DFT results

ZnAl2GeSb4 [I-42m] (temperature: 300) was studied in derived from AMSET without the carriers' screening of phonons (r²SCAN's bands fitted to HSE06's, with spin-orbit coupling), and from the phonons' Boltzmann equation (r²SCAN), where its peak figure of merit with electrons at 600 K for the lattice scaled from 300 K equals 0.22.
Within derived from AMSET without the carriers' screening of phonons (r²SCAN's bands fitted to HSE06's, with spin-orbit coupling), and from the phonons' Boltzmann equation (r²SCAN+rVV10), orthorhombic TlTaS3 [Pnma] (temperature: 300) is found to have a peak figure of merit with electrons at 600 K for the lattice scaled from 300 K of 0.37.
monoclinic ZnAs2 was studied in derived from AMSET without the carriers' screening of phonons (r²SCAN's bands fitted to HSE06's, with spin-orbit coupling), and from the phonons' Boltzmann equation (r²SCAN), where its peak figure of merit with electrons at 600 K for the lattice scaled from 300 K equals 0.16.
Within derived from AMSET without the carriers' screening of phonons (r²SCAN's bands fitted to HSE06's, with spin-orbit coupling), and from the phonons' Boltzmann equation (r²SCAN+rVV10), orthorhombic CdZnSb2 [Pca2_1] (temperature: 600, bands: hse06, carriers: electrons, doping: 19) is found to have a peak figure of merit with electrons at 600 K for the lattice scaled from 300 K of 2.89.
Within derived from AMSET without the carriers' screening of phonons (r²SCAN's bands fitted to HSE06's, with spin-orbit coupling), and from the phonons' Boltzmann equation (r²SCAN), CuAu2TaTe4 [P-42c] is found to have a peak figure of merit with electrons at 600 K for the lattice scaled from 300 K of 0.54.
Within derived from AMSET without the carriers' screening of phonons (r²SCAN's bands fitted to HSE06's, with spin-orbit coupling), and from the phonons' Boltzmann equation (r²SCAN+U), AgCu3O2 [R-3m] (temperature: 300) is found to have a peak figure of merit with electrons at 600 K for the lattice scaled from 300 K of 0.45.
orthorhombic HgAs4 [P2_12_12_1] (temperature: 300) was studied in derived from AMSET without the carriers' screening of phonons (r²SCAN's bands fitted to HSE06's, with spin-orbit coupling), and from the phonons' Boltzmann equation (r²SCAN), where its peak figure of merit with electrons at 600 K for the lattice scaled from 300 K equals 1.53.
Within derived from AMSET without the carriers' screening of phonons (r²SCAN's bands fitted to HSE06's, with spin-orbit coupling), and from the phonons' Boltzmann equation (r²SCAN+rVV10), emplectite BiCuS2 (temperature: 300) is found to have a peak figure of merit with electrons at 600 K for the lattice scaled from 300 K of 0.58.
Within derived from AMSET without the carriers' screening of phonons (r²SCAN's bands fitted to HSE06's, with spin-orbit coupling), and from the phonons' Boltzmann equation (r²SCAN), Ba2YAg5S6 [C2/m] is found to have a peak figure of merit with electrons at 600 K for the lattice scaled from 300 K of 0.39.
Within derived from AMSET without the carriers' screening of phonons (r²SCAN's bands fitted to HSE06's, with spin-orbit coupling), and from the phonons' Boltzmann equation (r²SCAN+rVV10), tetragonal Tl2InGaTe4 [P4_2/mcm] is found to have a peak figure of merit with electrons at 600 K for the lattice scaled from 300 K of 1.44.
Within derived from AMSET without the carriers' screening of phonons (r²SCAN's bands fitted to HSE06's, with spin-orbit coupling), and from the phonons' Boltzmann equation (r²SCAN+rVV10), Cd4Sb3As [P21] (temperature: 300) is found to have a peak figure of merit with electrons at 600 K for the lattice scaled from 300 K of 1.76.
Within derived from AMSET without the carriers' screening of phonons (r²SCAN's bands fitted to HSE06's, with spin-orbit coupling), and from the phonons' Boltzmann equation (r²SCAN), tetragonal Ag2CuTaTe4 [P-42m] (temperature: 300) is found to have a peak figure of merit with electrons at 600 K for the lattice scaled from 300 K of 0.63.
Within derived from AMSET without the carriers' screening of phonons (r²SCAN's bands fitted to HSE06's, with spin-orbit coupling), and from the phonons' Boltzmann equation (r²SCAN), monoclinic CuGe2P3 [Cc] (temperature: 300) is found to have a peak figure of merit with electrons at 600 K for the lattice scaled from 300 K of 0.14.
cubic TaCu3Po4 [P-43m] (temperature: 300) was studied in derived from AMSET without the carriers' screening of phonons (r²SCAN's bands fitted to HSE06's, with spin-orbit coupling), and from the phonons' Boltzmann equation (r²SCAN), where its peak figure of merit with electrons at 600 K for the lattice scaled from 300 K equals 1.32.